[r²SCAN + spin-orbit coupling] C26H24N2NiO2S4 (#2): valence spin splitting = 0.00 meV, valence spin splitting coefficient α = 0.00 eV Å, conduction spin splitting = 0.00 meV, conduction spin splitting coefficient α = 0.00 eV Å
[r²SCAN + spin-orbit coupling] BaPaTaO6 (#163): valence spin splitting = 0.00 meV, valence spin splitting coefficient α = 0.00 eV Å, conduction spin splitting = 0.00 meV, conduction spin splitting coefficient α = 0.00 eV Å
[r²SCAN + spin-orbit coupling] FrSb(PO4)2 (#147): valence spin splitting = 0.00 meV, valence spin splitting coefficient α = 0.00 eV Å, conduction spin splitting = 0.00 meV, conduction spin splitting coefficient α = 0.00 eV Å
[r²SCAN + spin-orbit coupling] HfZrCo2Sb2 (#6): valence spin splitting = 0.00 meV, valence spin splitting coefficient α = 0.08 eV Å, conduction spin splitting = 0.00 meV, conduction spin splitting coefficient α = 0.05 eV Å